DFT results

[OFR2] ordered Mg0.4Hg0.4Zn0.2Te (R3m), R3m ordering, 12% unlike pairs (remark: doubtful: it includes the strain energy of another functional's geometry): energy relative to the R3m ordering with 25% unlike pairs = 0.812 meV per atom
[Stillinger-Weber (force field)] ordered ZnSe0.5Te0.5 (R3m), R3m ordering, 50% unlike pairs: energy relative to the R3m ordering with 25% unlike pairs = 0.681 meV per atom
[HSE06] ordered In0.5Ga0.5P (R3m), R3m ordering, 12% unlike pairs (remark: doubtful: it includes the strain energy of another functional's geometry): energy relative to the R3m ordering with 25% unlike pairs = -0.588 meV per atom